Calculated properties

[r2SCAN meta-GGA] Ba3CdTc2O9 (space group P-3m1): enthalpy of formation = -2.30 eV/atom
[r2SCAN+rVV10] RbLaSiSe4 (space group P21/m): enthalpy of formation = -1.51 eV/atom